{"formula": "pristine W(110) after an uptake of 4.7 F atoms nm⁻²", "case": "recoil ejection of W from the surface, θ = 0° kick along the outward normal to W, anchored by 10 W-W and 1 W-F bonds, 1.59 Å below the highest atom, 0.85 nm² cell, 0 K", "xc": "r2SCAN molecular dynamics", "remark": "not checked against measurements; the free atom's calculated spin isn't the real one's", "outward kinetic energy left to the W once it has escaped (estimated after a recoil of 11.67 eV) [eV]": 0.69, "outward kinetic energy left to the W once it has escaped (estimated after a recoil of 13.56 eV) [eV]": 2.67}